## NiUSb (#194)
MACE-MPA-0 (machine-learned potential) results
shear modulus (Hill average): 37.66 GPa
Young's modulus (Hill average): 101.0 GPa
elastic constant C11: 147.3 GPa
elastic constant C12: 98.90 GPa
elastic constant C13: 83.29 GPa
elastic constant C33: 134.3 GPa

## C14H12O8S4 (P-1), +3.6% uniaxial strain along [100], other dimensions held
PET-OMat-S+D3(BJ) (machine-learned potential) results
energy relative to the unstrained cell: 1.171 meV/atom
uniaxial stress, positive in tension: 0.904 GPa

## LuAgSe2 (P-421m)
DFT-PBEsol results
density: 8.123 g/cm³
mean distance to the nearest neighbour: 2.689 Å
lattice constant a: 6.548 Å
lattice constant c: 4.203 Å
mean distance from the Lu site to its 6 nearest neighbours: 2.807 Å
experimental value: LuAgSe2 (orthorhombic, AgErSe2 type, P212121): density = 7.64 g/cm³ (X-ray density)

## Pd2ZrAg (#194)
DFT-r2SCAN results
bulk modulus: 148 GPa

## Ca2RuAg3O6 (C2/m)
MACE-MPA-0 (machine-learned potential) results
lowest optical phonon at the zone centre (negative if imaginary): 42.84 cm⁻¹

## MnPtZn2 (I4/mmm), at 3 GPa
r2SCAN+rVV10 results
volume: 13.6 Å³/atom

## Sc4GeSe3 (#13)
DFT-r2SCAN results
lattice constant a: 6.739 Å
lattice constant b: 7.772 Å
lattice constant c: 6.712 Å
density: 4.903 g/cm³
mean distance to the nearest neighbour: 2.685 Å
β of the conventional cell: 109.5 °

## Na2Se5 (#12)
MGGAC results
hole mass (harmonic mean over directions): 0.471 m_e

## CoIr2V (#59)
DFT-r2SCAN results
remark: doubtful: it includes the strain energy of another functional's geometry
formation energy: -0.34 eV/atom

## PZT 50/50 (#225)
DFT-r2SCAN results
hole mass (harmonic mean over directions): 0.479 m_e

## NiAgCo4 (#187)
r2SCAN+rVV10 results
remark: doubtful: it includes the strain energy of another functional's geometry
formation energy: 0.17 eV/atom

## GaB5N3As3 (#8)
PET-OMAD-S (machine-learned potential) results
volume: 12.0 Å³/atom